BEEF-vdW run on trigonal CdGeTeO6 (P312, No. 149), Cd_i^{0}, 27-site supercell, all Δμ = 0 relative to the elemental phases (remark: doubtful: it includes the strain energy of another functional's geometry) finished: formation energy = 3.3 eV
PET-OMAD-S (machine-learned potential) run on trigonal ordered Ba0.5Ca0.5ZnGe (P-3m1, No. 164), V_Ca^{0}, 24-site supercell, all Δμ = 0 relative to the elemental phases finished: formation energy = 3.1 eV
PBEsol run on Sc2Ti2BiSb (I4mm), neutral Sc-on-Bi antisite, 30-atom cell, from the pure elements finished: formation energy = 2.9 eV
HSE06 run on tetragonal Ta4AlSi (P4/mcc, No. 124), B_i^{0}, 24-site supercell, all Δμ = 0 relative to the elemental phases (remark: doubtful: it includes the strain energy of another functional's geometry) finished: formation energy = 0.9 eV
PET-OMAD-S (machine-learned potential) run on monoclinic Y3Ag2Si4 (C2/m, No. 12), V_Ag^{0}, 27-site supercell, all Δμ = 0 relative to the elemental phases finished: formation energy = 0.8 eV
r²SCAN run on Pd4Ag3Te (I4/mmm), neutral Ag-on-Te antisite, 32-atom cell, from the pure elements finished: formation energy = 0.3 eV
vdW-DF2 run on MgCd2Zn3Te6 (Pmm2), neutral Zn vacancy (site 3 of 3), 24-atom cell, from the pure elements (remark: doubtful: it includes the strain energy of another functional's geometry) finished: formation energy = 2.0 eV
HSE06 run on tetragonal Sr2IrCu3Ga4 (P-4m2, No. 115), Ga_i^{0}, 30-site supercell, all Δμ = 0 relative to the elemental phases (remark: doubtful: it includes the strain energy of another functional's geometry) finished: formation energy = 1.3 eV
AM05 run on orthorhombic Pb3Zr2TiO9 (Amm2, No. 38), V_Pb^{0} (site 2 of 2), 30-site supercell, all Δμ = 0 relative to the elemental phases (remark: doubtful: it includes the strain energy of another functional's geometry) finished: formation energy = 4.4 eV
HSE06+D3(BJ) run on monoclinic ordered W0.25Mo0.75S0.5Te1.5 (Pm, No. 6), V_Te^{0} (site 1 of 6), 24-site supercell, all Δμ = 0 relative to the elemental phases (remark: doubtful: it includes the strain energy of another functional's geometry) finished: formation energy = 3.7 eV
r²SCAN run on orthorhombic Ti6InBi (Amm2, No. 38), V_Bi^{0}, 32-site supercell, all Δμ = 0 relative to the elemental phases finished: formation energy = 3.8 eV
r²SCAN+D4 run on tetragonal La5InTe4 (I4/m, No. 87), V_Te^{0}, 30-site supercell, all Δμ = 0 relative to the elemental phases finished: formation energy = 4.7 eV
PBEsol run on rhombohedral ordered Y3Sc0.5Al0.5N4 (R-3m, No. 166), N_i^{0}, 48-site supercell, all Δμ = 0 relative to the elemental phases finished: formation energy = 1.3 eV
PBEsol run on ZrRh3Ge2 (P63/mmc), neutral Rh vacancy (11-fold site), 36-atom cell, from the pure elements finished: formation energy = 2.3 eV
rMS-RPBEl run on hexagonal Nb2BGe (P63/mmc, No. 194), V_Ge^{0}, 32-site supercell, all Δμ = 0 relative to the elemental phases (remark: doubtful: it includes the strain energy of another functional's geometry) finished: formation energy = 2.7 eV
PBEsol run on A-site-ordered perovskite LuFe4Cu3O12, V_Fe^{0}, 40-site supercell, all Δμ = 0 relative to the elemental phases (remark: doubtful) finished: formation energy = 3.4 eV